| Compound | Space group | Case | Functional | Remark | Result |
|---|---|---|---|---|---|
| rutile (titanium(IV) oxide) | - | substitutional palladium impurity at the titanium site (Pd_{Ti}), charge -2, spin 1, about D2h symmetry, nucleus: Ti with 6 O at 1.86 to 2.03 Å, 3.53 Å from the atom with the most spin, mean of 4 alike | PBEsol on HSE06 geometries | hardly checked against measurements for such a metal; much of the isotropic part may be the PAW potential's error; the orbital term is left out, and may be large | ⁴⁷Ti Fermi contact term a_iso 0.75 MHz |
| wurtzite aluminium nitride | P6_3mc | titanium–scandium complex (Ti_{Al}–Sc_{Al}), charge -1, spin 1, about Cs symmetry, nucleus: Ti with 4 N at 2.03 to 2.22 Å, part of the defect and with the most spin | r²SCAN on HSE06 geometries | transition-metal guests' couplings missed their lab check; much of the isotropic part may be the PAW potential's error; the orbital term is left out, and may be large; in a test radical the isotropic part was over 25% off the all-electron value | ⁴⁷Ti Fermi contact term a_iso 7.21 MHz |
| c-diindium trioxide | - | oxygen–titanium complex (O_{i}–Ti_{In}), charge +2, spin 1/2, on the In site with 6 O at a mean 2.19 Å, about C1 symmetry, nucleus: Ti with 7 O at 1.91 to 2.13 Å, part of the defect, 2.13 Å from the atom with the most spin | HSE | transition-metal guests' couplings missed their lab check | ⁴⁷Ti Fermi contact term a_iso 1.15 MHz; A_dip(⁴⁷Ti) (A∥ = A_iso + 2A_dip) 0.26 MHz |